{"formula": "Te4S5", "sg": "No. 1", "case": "point defect Sb_Te (site 1 of 4), Sb doping level: 6.25%", "xc": "DFT (PBEsol)", "unit-cell parameter a [Å]": 6.541, "b [Å]": 6.717, "cell length c [Å]": 6.659, "average distance from the dopant site to its 2 nearest neighbors [Å]": 2.518, "volumetric strain based on volume per atom [%]": -1.108}
{"formula": "HfWO5", "sg": "No. 6", "case": "point defect F_O (site 5 of 5), 1 of 20 replaced", "xc": "DFT (r2SCAN)", "unit-cell parameter a [Å]": 3.807, "b [Å]": 3.763, "cell length c [Å]": 6.531, "average nearest-neighbor distance at the doped site [Å]": 2.007, "volumetric strain based on volume per atom [%]": -1.744}